Computed values

Calculations on Sn2GeTe3 (space group P3m1) (temperature: 600, bands: hse06, carriers: electrons, doping: 19) with AMSET without the carriers' screening of phonons (r2SCAN's bands fitted to HSE06's, with spin-orbit coupling) yield an intrinsic electron–polar-phonon scattering rate at 600 K of 39.5 per ps and a Seebeck coefficient calculated with AMSET at 600 K and an electron concentration of 10¹⁹ cm⁻³ of -312 uV/K.